Calculated properties

When VSbO5 (C2/c) is calculated with r²SCAN+U, the four-phonon scattering fraction for heat-carrying modes at 300 K from the Boltzmann transport equation with r2SCAN+U is 28.7 %.